Computed values

Calculations on Sc3NbMn4 [Pmmm, orthorhombic] with MACE-MPA-0 (machine-learned potential) yield a wavenumber of the lowest-lying optical phonon at the Brillouin zone centre (negative if imaginary) of 50.43 cm-1.

Calculations on AgInSn [F-43m] with PET-OMat-S (machine-learned potential) yield a wavenumber of the lowest-lying optical phonon at the Brillouin zone centre (negative if imaginary) of 41.92 cm-1.

Calculations on Co3Ag2Cu2 [C2/m, monoclinic] with EAM (force field) yield a wavenumber of the lowest-lying optical phonon at the Brillouin zone centre (negative if imaginary) of 81.31 cm-1.

With MACE-MPA-0 (machine-learned potential), we obtain for Rb2LiCrH6 [P-3m1, trigonal] a wavenumber of the lowest-lying optical phonon at the Brillouin zone centre (negative if imaginary) of 55.16 cm-1.

With MACE-MPA-0 (machine-learned potential), we obtain for NbCrW4CN5 [Pm, monoclinic] a wavenumber of the lowest-lying optical phonon at the Brillouin zone centre (negative if imaginary) of 91.47 cm-1.

Calculations on C5H5NSe3 [P-1, triclinic] (on the lattice of C5H5NTe3) with r²SCAN+D3(BJ) yield a wavenumber of the lowest-lying optical phonon at the Brillouin zone centre (negative if imaginary) of 27.06 cm-1.

Calculations on WMo2Co [R-3m, rhombohedral] with EAM (force field) (remark: doubtful: it relaxed to a cell whose proportions differ from the given one's by over 8%) yield a wavenumber of the lowest-lying optical phonon at the Brillouin zone centre (negative if imaginary) of 65.83 cm-1.

Calculations on Sr2MgIn3 [Cm, monoclinic] with MACE-MPA-0 (machine-learned potential) yield a wavenumber of the lowest-lying optical phonon at the Brillouin zone centre (negative if imaginary) of 56.42 cm-1.

With PET-OMat-S (machine-learned potential), we obtain for Mn3Co5Ni2 [P3m1, trigonal] a wavenumber of the lowest-lying optical phonon at the Brillouin zone centre (negative if imaginary) of 49.95 cm-1.

Calculations on TaPd8 [I4/mmm, tetragonal] with GFN1-xTB (tight binding) yield a wavenumber of the lowest-lying optical phonon at the Brillouin zone centre (negative if imaginary) of 86.11 cm-1.

With SevenNet-l3i5 (machine-learned potential), we obtain for BaFeGeO6 [P312, trigonal] a wavenumber of the lowest-lying optical phonon at the Brillouin zone centre (negative if imaginary) of 85.46 cm-1.

With PBEsol, we obtain for Ta4Si3P [R-3m, rhombohedral] a wavenumber of the lowest-lying optical phonon at the Brillouin zone centre (negative if imaginary) of 75.16 cm-1.

With PBEsol, we obtain for CsKNaYCl6 [F-43m, cubic] (remark: doubtful) a wavenumber of the lowest-lying optical phonon at the Brillouin zone centre (negative if imaginary) of -50.38 cm-1.

With BEEF-vdW, we obtain for InGaAs2 [P3m1] a wavenumber of the lowest-lying optical phonon at the Brillouin zone centre (negative if imaginary) of 42.43 cm-1.

Calculations on Fe6Co2MnNi [P4mm, tetragonal] with MACE-MPA-0 (machine-learned potential) yield a wavenumber of the lowest-lying optical phonon at the Brillouin zone centre (negative if imaginary) of 88.11 cm-1.

Calculations on Cu3NbSe3Te [R3m, rhombohedral] with PET-OMat-S+D3(BJ) (machine-learned potential) yield a wavenumber of the lowest-lying optical phonon at the Brillouin zone centre (negative if imaginary) of 68.15 cm-1.

With SevenNet-0 (machine-learned potential), we obtain for FeTe5 [Cmmm, orthorhombic] (remark: doubtful: it relaxed to a cell whose proportions differ from the given one's by over 8%) a wavenumber of the lowest-lying optical phonon at the Brillouin zone centre (negative if imaginary) of -66.23 cm-1.

Calculations on BaSrIn4O8 [P-31m, trigonal] with SG4 yield a wavenumber of the lowest-lying optical phonon at the Brillouin zone centre (negative if imaginary) of -154.1 cm-1.

Calculations on TiPtNiZn [I-4m2, tetragonal] with SevenNet-0 (machine-learned potential) (remark: doubtful: it relaxed to a cell whose proportions differ from the given one's by over 8%) yield a wavenumber of the lowest-lying optical phonon at the Brillouin zone centre (negative if imaginary) of 74.19 cm-1.

With PET-OMat-S (machine-learned potential), we obtain for TiNb2AlC3 [R3m, rhombohedral] a wavenumber of the lowest-lying optical phonon at the Brillouin zone centre (negative if imaginary) of 73.17 cm-1.

With PET-MAD-S 1.6+D3(BJ) (machine-learned potential), we obtain for Te2SbAsCl2 [Cm] a wavenumber of the lowest-lying optical phonon at the Brillouin zone centre (negative if imaginary) of 24.32 cm-1.

With HSE06+D3(BJ), we obtain for C10H8N2S [P-1] (at 4.5 GPa) a wavenumber of the lowest-lying optical phonon at the Brillouin zone centre (negative if imaginary) of 82.28 cm-1.

With HSE06+D3(BJ), we obtain for C52H32N6 [P-1, triclinic] (at 1 GPa) (remark: doubtful: the cell isn't fully relaxed) a wavenumber of the lowest-lying optical phonon at the Brillouin zone centre (negative if imaginary) of 41.00 cm-1.

With PET-OMat-S+D3(BJ) (machine-learned potential), we obtain for C6H8N2O2 [P21/c] (at 1.5 GPa) a wavenumber of the lowest-lying optical phonon at the Brillouin zone centre (negative if imaginary) of 46.33 cm-1.

With PET-OMat-S (machine-learned potential), we obtain for MnCoLi2 [P4/mmm, tetragonal] a wavenumber of the lowest-lying optical phonon at the Brillouin zone centre (negative if imaginary) of 142.8 cm-1.

With rVV10, we obtain for C22H12N2O2S [P-1, triclinic] (at 4 GPa) a wavenumber of the lowest-lying optical phonon at the Brillouin zone centre (negative if imaginary) of 52.62 cm-1.

Calculations on MnFeHfGa2 [I-4m2, tetragonal] with PET-OMat-S (machine-learned potential) yield a wavenumber of the lowest-lying optical phonon at the Brillouin zone centre (negative if imaginary) of 80.69 cm-1.

With PBEsol, we obtain for Co2AuSn [P4/mmm] a wavenumber of the lowest-lying optical phonon at the Brillouin zone centre (negative if imaginary) of 93.67 cm-1.

With SevenNet-l3i5 (machine-learned potential), we obtain for Cd3Hg3TeS3Se2 [Cm, monoclinic] a wavenumber of the lowest-lying optical phonon at the Brillouin zone centre (negative if imaginary) of 19.18 cm-1.

Calculations on Y2WMoGe2C [Cm, monoclinic] with SevenNet-0 (machine-learned potential) yield a wavenumber of the lowest-lying optical phonon at the Brillouin zone centre (negative if imaginary) of 93.55 cm-1.

With LDA, we obtain for CdHgSTe [P3m1, trigonal] (+1.5% biaxial strain in the (11-20) plane) a wavenumber of the lowest-lying optical phonon at the Brillouin zone centre (negative if imaginary) of 25.77 cm-1.

With PET-MAD-S 1.6 (machine-learned potential), we obtain for InCuAl2O4 [P-6m2, hexagonal] (-2.25% uniaxial strain along [11-20]) a wavenumber of the lowest-lying optical phonon at the Brillouin zone centre (negative if imaginary) of 63.70 cm-1.